Computed values

crystal & space group & method & mean electron effective mass [m_e] \\
\hline
Zr(HPO4)2 & I41cd & DFT (r2SCAN) & 1.70 \\
Nd3Ti4O12 & Pnma & r2SCAN+U & 2.20 \\